We ran PBE0-D3(BJ)//ωB97X-D3(BJ) on gaseous i-C3F7 (name: heptafluoroisopropyl radical) and found that its adiabatic ionisation energy is 10.04 eV.
When non-crystalline GaF3 (surface unit cell of 1.39 nm²) is calculated with r2SCAN+rVV10 (remark: one site of one small amorphous model), the highest occupied energy level of the slab with respect to vacuum is -9.67 eV and the conduction band edge position of the slab vs. vacuum is -5.37 eV.
We ran HSE06 on a carbon substitutional on oxygen in m-HfO2 (O site with 4 Hf ligands, mean bond length 2.20 Å, net spin moment 1 μB when the charge is +1 and 0 μB when it is 0, metastable geometry at charge +1) (remark: one charge is never the lowest (negative U); the host also self-traps holes; such energies were too low in their lab check) and found that its vertical emission energy for recombination of a valence band hole with the defect in charge state 0 is 1.63 eV and its vertical excitation energy from the VBM to the defect level, initial charge state +1 is 4.03 eV.
When the splitting of surface-bound N2H4 into 2 surface-bound NH2 fragments on the (110) face of molybdenum already carrying 7.1 NH per square nanometer (1.12 nm² surface supercell) is calculated with harmonic transition-state theory on RPBE//rev-vdW-DF2 (remark: the layer has a lower arrangement that the search missed; the search may have missed a lower arrangement of the layer), the log₁₀ of the forward rate constant kf (s⁻¹) at 200 °C is 11.2, the log₁₀ of the forward rate constant kf (s⁻¹) at 300 °C is 11.6, the log₁₀ of the forward rate constant kf (s⁻¹) at 400 °C is 11.9 and the log10(k_rev/s⁻¹) at 300 °C, per site at unit coverages is -12.9.
When the gas-phase dissociative electron attachment e⁻ + WCl5(OEt) → WCl5 + OEt⁻ is calculated with ωB97M-V//ωB97X-D3(BJ) (remark: not checked against measurements), the Eth (thermochemical, 0 K) is 1.04 eV.
We ran LAK on extra O atom at an interstitial site in an Pt(111)/a-SiO2/Pt(111) sandwich (3.9 Å deep in the electrode from interface 1, areal density 9.9×10¹³ cm⁻²) (remark: one site in one model; run without spin) and found that its net atomic charge of O from Bader analysis is -0.87 e.
When CH3 substituting for S in freestanding monolayer 2H-WS2 is calculated with dielectric-dependent range-separated hybrid r2SCAN (remark: the same atoms are lower as another defect; such values missed their lab check), the charge-state transition level (+/0) referenced to the VBM is 1.54 eV, the charge-state transition level (+/0) under the CBM is 1.39 eV, the (+1/0) charge transition level relative to the vacuum level is -4.89 eV, the charge-state transition level (0/−) referenced to the VBM is 2.43 eV, the charge-state transition level (0/−) under the CBM is 0.49 eV and the (0/-1) charge transition level relative to the vacuum level is -4.00 eV.
When LaAuIn (space group P-62m) (after r2SCAN structural relaxation) is calculated with r2SCAN with spin–orbit coupling, the (ρ₀λ)_a, constant mean free path is 47.0 ×10⁻¹⁶ Ω m², the ρ₀λ product along c (constant mean free path approximation) is 16.3 ×10⁻¹⁶ Ω m² and the product of bulk resistivity and electron mean free path ρ0λ (constant λ, conductivity averaged over directions) is 28.9 ×10⁻¹⁶ Ω m².